DFT results

Q: What does HSE06 on r2SCAN+rVV10 geometries give for a free-standing rock-salt (Fm-3m) GaN(100) slab with 5 cation layers (no adsorbates) (remark: not checked against measurements; the k-mesh can miss a band edge)?
A: The mean ionization potential (IP) of the top and bottom surfaces is 5.11 eV, the electron affinity averaged over both surfaces is 4.03 eV and the calculated band-gap energy (counting any surface states) is 1.08 eV.

Task: estimate the r2SCAN-D4//ωB97X-D3(BJ) result for gaseous SiCl3(acac) (name: (acetylacetonato)trichlorosilane) (remark: not checked against measurements).
Answer: vertical IE 9.06 eV, adiabatic ionisation potential (AIP) for forming the cation as weakly bound fragments 8.73 eV, electron affinity at the fixed neutral geometry 1.10 eV, electron affinity E(optimized neutral) − E(optimized anion) 1.70 eV and vertical detachment energy of the anion 2.08 eV

Q: What does HSE06-D3(BJ)//r2SCAN+rVV10 give for the reaction N-H* + SiI4 → N-SiI3* + HI (first ligand exchange) on β-Si₃N₄(0001) bearing 6.0 NH₂ groups and 6.0 NH groups per nm² (1.50 nm² surface cell) (remark: r2SCAN+rVV10 missed its lab check on barriers; a lower path may exist)?
A: The activation energy with respect to the adsorbed reactant is 0.86 eV, the ETS − E(separated reactants) is 0.14 eV, the reverse barrier from the adsorbed products is 1.33 eV and the energetic span δE, max(Ej − Ei) with state j after state i, desorption included is 0.86 eV.

Task: estimate the r2SCAN-D4//ωB97X-D3(BJ) result for gaseous SeCl⁺ (triplet, cation of: selenium monochloride) (remark: the singlet is spin-contaminated, so the true gap is probably about twice this).
Answer: ΔE_elec(singlet − triplet) 0.31 eV

Task: estimate the r2SCAN meta-GGA result for an O atom (bonded to 1 In, 1 Ga and 1 Zn; 2.82 Å from the defect) at an O vacancy holding one H (charge -1; as H on metal; the missing O was bonded to 3 Ga; nearest metals Ga at 1.5 Å, Ga at 1.6 Å, Ga at 2.1 Å, Ga at 2.7 Å and Ga at 3.4 Å) in a-In–Ga–Zn–O with cation ratio In:Ga:Zn = 1:4:1 (remark: such values missed their lab check; a learned potential made the glass; metals trap two of the electrons, and in HSE06 such forms are almost never as stable as charge +1).
Answer: ¹⁷O quadrupolar coupling constant C_Q 4.31 MHz and η (EFG) 0.48

Task: estimate the r2SCAN on HSE06 geometries result for a vacancy of O next to interstitial H in alpha-Al2O3 in R-3c (charge 0, spin 1/2, about C1 symmetry, nucleus: O with 4 Al at 1.85 to 1.96 Å, 1.87 Å from the atom with the most spin) (remark: this charge is never the stable one).
Answer: ¹⁷O nuclear quadrupole coupling e²Qq/h 2.23 MHz and atomic spin population (Voronoi partitioning) 0.029 electrons

Task: estimate the DFT (PBEsol) result for the niobium vanadium phosphide NbVP in Pnma, No. 62 (structure optimized with r2SCAN, axes chosen so that c > a > b).
Answer: resistivity–mean free path product for transport along a, constant-λ approximation 9.07 ×10⁻¹⁶ Ω m², resistivity–mean free path product for transport along b, constant-λ approximation 12.7 ×10⁻¹⁶ Ω m², ρλ along the c axis at constant λ 13.9 ×10⁻¹⁶ Ω m² and resistivity × mean free path (constant MFP, based on direction-averaged conductivity) 11.5 ×10⁻¹⁶ Ω m²

Q: What does r2SCAN meta-GGA give for an unsupported (110) film with a thickness of 1.47 nm, made of rhodium aluminide in Pm3̄m, No. 221 (number of atomic layers: 7, T: 300 K, transport axis: [11̄0]) (remark: not checked against measurements)?
A: The conductance per unit width in the ballistic limit is 6.67 G₀/nm, the Sharvin conductance per unit cross section GSh/A is 0.351 ×10¹⁵ S/m², the bulk-normalized ballistic conductance per area is 0.853 and the relative conductivity σ/σ_bulk (constant-τ approximation, same τ for both) is 0.798.